Co(Me-amd)2 adsorbed on Co/Si-terminated CoSi(100) precovered with 14.1 Si per nm², 1.56 nm² cell, Me-amd: N,N'-dimethylacetamidinate by r2SCAN+rVV10//rev-vdW-DF2 (remark: the same calculation in rev-vdW-DF2 missed its lab check on clean surfaces; the surface itself rearranges; the energy of spin polarization is rev-vdW-DF2's; the clean surface was searched harder than the layer; the slab's lower magnetic state isn't used; may be bound too weakly, as this method favours another spin) -> adsorption energy difference from the bare surface (positive if weaker) 1.15 eV
CH₃CH₂I on the methylcyclopentadienyl-modified Rh(111) slab (initial MeCp surface density 1.9 per nm²), 1.57 nm² cell by RPBE//rev-vdW-DF2 (remark: the same calculation in rev-vdW-DF2 missed its lab check on clean surfaces; the clean surface's cell may differ in width) -> adsorption energy difference from the bare surface (positive if weaker) 0.45 eV
Ir(C2H4)2Cp adsorbed on Ir(111) precovered with 1.9 (Cp) per nm², 1.61 nm² cell by RPBE//rev-vdW-DF2 (remark: the same calculation in rev-vdW-DF2 missed its lab check on clean surfaces; the layer has a lower arrangement that the search missed; it binds differently on the clean surface) -> adsorption energy difference from the bare surface (positive if weaker) 0.10 eV
SiH₃CH₃ adsorbed on Ni-terminated δ-Ni₂Si(100) (axes b < a < c) precovered with 2.9 CH₂CHCH₂ per nm², 1.05 nm² cell by RPBE//rev-vdW-DF2 (remark: the same calculation in rev-vdW-DF2 missed its lab check on clean surfaces; the layer rearranges into a higher form than its reference, and a lower one may exist; it may split as it lands) -> adsorption energy difference from the bare surface (positive if weaker) 0.78 eV